Calculated properties

With r²SCAN, we obtain for Y12Co6Pd (space group #204) a magnon band width of 297 meV.
With r²SCAN, we obtain for NiPS3 (space group #148) a magnon band width of 65 meV.
With r²SCAN, we obtain for K4Fe2O5 (space group #14) a magnon band width of 108 meV and a largest spin-wave velocity of 40 km s⁻¹.
Calculations on Y4Co2Zn3 (space group #10) with r²SCAN yield a magnon band width of 1040 meV.
With r²SCAN, we obtain for Hf3FeZn2 (space group #65) a magnon band width of 369 meV.
With r²SCAN, we obtain for Sr2La6Cu7FeO20 (space group #6) a magnon band width of 483 meV.
Calculations on Ti3NbMn2 (space group #123) with r²SCAN yield a magnon band width of 420 meV.
With r²SCAN, we obtain for Cu2Mn2O7 (space group #15) a magnon band width of 299 meV and a largest spin-wave velocity of 64 km s⁻¹.
Calculations on Ti6Fe5Ir (space group #71) with r²SCAN yield a magnon band width of 476 meV.
With r²SCAN, we obtain for KGdFeO3 (space group Cmcm) a magnon band width of 28 meV.
Calculations on Sc5Co6Al (space group #65) with r²SCAN yield a magnon band width of 487 meV, a largest spin-wave velocity of 110 km s⁻¹ and a lowest spin-wave speed c_min of 49 km s⁻¹.
With r²SCAN, we obtain for Sc12Co6Al (space group #204) a magnon band width of 317 meV.
With r²SCAN+rVV10, we obtain for RaGdAgSe3 (space group Cmcm) a magnon band width of 0.22 meV and a largest spin-wave velocity of 0.14 km s⁻¹.
With r²SCAN, we obtain for Ti2CrAu (space group P4/mmm) a magnon band width of 467 meV.
Calculations on Zr5Fe4Zn (space group #123) with r²SCAN (remark: With all its spins parallel, the crystal lies 12 meV per spin above this order in r2SCAN, which is far less than in the model. So its spins don't follow the model, and none of these values can be relied on) yield a magnon band width of 395 meV, a largest spin-wave velocity of 38 km s⁻¹ and a lowest spin-wave speed c_min of 17 km s⁻¹.
With r²SCAN, we obtain for Ag2RuO4 (space group #62) a magnon band width of 29 meV.